1. Y5Ga3Ge in Cm: N12 (remark: doubtful: it includes the strain energy of another functional's geometry) formation enthalpy -0.7 eV per atom
2. pseudobrookite Sc₂TiO₅: r2SCAN+D3(BJ) formation enthalpy -3.7 eV per atom
3. Hf₂Mo₃Si₄ in P2₁/c: r2SCAN+SOC (remark: doubtful: it includes the strain energy of another functional's geometry) formation enthalpy -0.7 eV per atom
4. SrPt₂In₂ in C2/m: r2SCAN+SOC formation enthalpy -0.7 eV per atom